| Compound | Space group | Theory | Remark | Result |
|---|---|---|---|---|
| MgCdZn4S6 | P3m1, trigonal | GGA-PBEsol | - | C13 45.73 GPa; C33 131.6 GPa; C44 21.27 GPa; Poisson's ratio (Voigt–Reuss–Hill average) 0.334; vL (polycrystal) 5.153 km/s; polycrystalline transverse sound velocity 2.574 km/s |
| Zr2InN | R-3m | r²SCAN | - | C13 92.45 GPa; C33 236.9 GPa; C44 72.35 GPa; Poisson's ratio (Voigt–Reuss–Hill average) 0.263; vL (polycrystal) 5.756 km/s; polycrystalline transverse sound velocity 3.265 km/s |
| CaY2GeO6 | R-3 | GGA-PBEsol | - | C13 43.80 GPa; C33 191.9 GPa; C44 49.82 GPa; Poisson's ratio (Voigt–Reuss–Hill average) 0.273; vL (polycrystal) 6.318 km/s; polycrystalline transverse sound velocity 3.532 km/s |
| LaCuSi2 | R-3m | GGA-PBEsol | - | C13 66.08 GPa; C33 165.5 GPa; C44 76.15 GPa; Drude plasma energy ħω_p averaged over directions 3.691 eV; basal-plane Drude plasma energy ħω_p 4.010 eV; intraband plasma frequency ωp (E ∥ c) 2.952 eV |
| KRhSe2 | R3m, rhombohedral | GGA-PBEsol | - | C13 34.74 GPa; C33 76.53 GPa; C44 25.19 GPa; Poisson's ratio (Voigt–Reuss–Hill average) 0.285; vL (polycrystal) 4.185 km/s; polycrystalline transverse sound velocity 2.295 km/s |
| Ti2FeCoAl8 | I4/mmm, tetragonal | GGA-PBEsol | - | C13 99.77 GPa; C33 146.5 GPa; C44 125.4 GPa; largest on-site spin moment 0.735 μ_B; Poisson's ratio (Voigt–Reuss–Hill average) 0.290; vL (polycrystal) 6.976 km/s |
| Zn4SSe2Te | I-42m | GGA-PBEsol | - | C13 51.88 GPa; C33 87.31 GPa; C44 39.85 GPa; Poisson's ratio (Voigt–Reuss–Hill average) 0.304; vL (polycrystal) 4.397 km/s; polycrystalline transverse sound velocity 2.335 km/s |
| Sc2RhNi | P4/mmm, tetragonal | GGA-PBEsol | - | C13 107.4 GPa; C33 187.4 GPa; C44 56.68 GPa; Poisson's ratio (Voigt–Reuss–Hill average) 0.329; vL (polycrystal) 5.537 km/s; polycrystalline transverse sound velocity 2.794 km/s |
| BiTeF | P63mc | DFT-LDA | - | C13 24.78 GPa; C33 45.84 GPa; C44 1.66 GPa; Poisson's ratio (Voigt–Reuss–Hill average) 0.398 |
| MgCd2HgS4 | I-42m, tetragonal | GGA-PBEsol | - | C13 53.73 GPa; C33 73.62 GPa; C44 25.64 GPa; Poisson's ratio (Voigt–Reuss–Hill average) 0.369; vL (polycrystal) 4.093 km/s; polycrystalline transverse sound velocity 1.865 km/s |
| Mg2SrO3 | P-3m1, trigonal | GGA-PBEsol | - | C13 65.64 GPa; C33 277.9 GPa; C44 85.20 GPa; Poisson's ratio (Voigt–Reuss–Hill average) 0.248; vL (polycrystal) 7.219 km/s; polycrystalline transverse sound velocity 4.178 km/s |
| CsY2TlTe4 | P-6m2, hexagonal | GGA-PBEsol | - | C13 22.28 GPa; C33 60.45 GPa; C44 21.99 GPa; Poisson's ratio (Voigt–Reuss–Hill average) 0.262; vL (polycrystal) 3.065 km/s; polycrystalline transverse sound velocity 1.740 km/s |
| LiAuAl2S4 | I-4, tetragonal | GGA-PBEsol | - | C13 54.43 GPa; C33 83.32 GPa; C44 22.14 GPa; Poisson's ratio (Voigt–Reuss–Hill average) 0.358; vL (polycrystal) 4.726 km/s; polycrystalline transverse sound velocity 2.225 km/s |
| BeLi2SiTe4 | I-4, tetragonal | GGA-PBEsol | - | C13 29.14 GPa; C33 41.39 GPa; C44 21.81 GPa; Poisson's ratio (Voigt–Reuss–Hill average) 0.316; vL (polycrystal) 3.440 km/s; polycrystalline transverse sound velocity 1.784 km/s |
| PdNiSi2 | P4/mmm, tetragonal | GGA-PBEsol | doubtful: it relaxed to a cell whose proportions differ from the given one's by over 8% | C13 183.8 GPa; C33 189.9 GPa; C44 34.31 GPa; Drude plasma energy ħω_p averaged over directions 6.602 eV; basal-plane Drude plasma energy ħω_p 6.543 eV; intraband plasma frequency ωp (E ∥ c) 6.717 eV |
| SrLaAsS | R3m, rhombohedral | vdW-DF-cx | - | C13 40.23 GPa; C33 91.79 GPa; C44 48.25 GPa; Poisson's ratio (Voigt–Reuss–Hill average) 0.234; vL (polycrystal) 4.760 km/s; polycrystalline transverse sound velocity 2.803 km/s |
| KICl2 | R-3m, rhombohedral | GGA-PBEsol | - | C13 7.11 GPa; C33 12.53 GPa; C44 7.36 GPa; Poisson's ratio (Voigt–Reuss–Hill average) 0.356; vL (polycrystal) 2.238 km/s; polycrystalline transverse sound velocity 1.058 km/s |
| ZrAgAl | P-6m2 | HSE | - | C13 79.91 GPa; C33 160.5 GPa; C44 68.41 GPa; Poisson's ratio (Voigt–Reuss–Hill average) 0.264; vL (polycrystal) 5.455 km/s; polycrystalline transverse sound velocity 3.090 km/s |
| HfGaAl2 | I4/mmm, tetragonal | HSE | - | C13 45.11 GPa; C33 225.4 GPa; C44 92.55 GPa; Poisson's ratio (Voigt–Reuss–Hill average) 0.188; vL (polycrystal) 5.629 km/s; polycrystalline transverse sound velocity 3.490 km/s |
| AgSn3 | P4/mmm, tetragonal | HSE | - | C13 55.89 GPa; C33 62.60 GPa; C44 6.93 GPa; Poisson's ratio (Voigt–Reuss–Hill average) 0.461; vL (polycrystal) 2.894 km/s; polycrystalline transverse sound velocity 0.775 km/s |
| HfTiNbAu | P4mm | GGA-PBEsol | - | C13 125.1 GPa; C33 194.3 GPa; C44 70.65 GPa; Drude plasma energy ħω_p averaged over directions 5.085 eV; basal-plane Drude plasma energy ħω_p 5.416 eV; intraband plasma frequency ωp (E ∥ c) 4.348 eV |
| Hf2CrIn | P4/mmm, tetragonal | GGA-PBEsol | - | C13 111.0 GPa; C33 142.9 GPa; C44 66.14 GPa; Poisson's ratio (Voigt–Reuss–Hill average) 0.320; vL (polycrystal) 4.129 km/s; polycrystalline transverse sound velocity 2.125 km/s |
| TaZrWMo | P4mm, tetragonal | GGA-PBEsol | - | C13 149.1 GPa; C33 287.4 GPa; C44 40.54 GPa; Drude plasma energy ħω_p averaged over directions 7.490 eV; basal-plane Drude plasma energy ħω_p 7.566 eV; intraband plasma frequency ωp (E ∥ c) 7.337 eV |
| Y3CoZn2 | P4/mmm, tetragonal | GGA-PBEsol | - | C13 56.78 GPa; C33 103.6 GPa; C44 38.91 GPa; largest on-site spin moment 0.818 μ_B; Poisson's ratio (Voigt–Reuss–Hill average) 0.297; vL (polycrystal) 4.414 km/s |